- Y4Se5Te [C2/m], neutral F interstitial, 30-atom cell: DFT-PBEsol calculated largest eigenvalue gap in the neighborhood of the Fermi level 0.448 eV, calculated highest occupied to lowest unoccupied eigenvalue gap 0.000 eV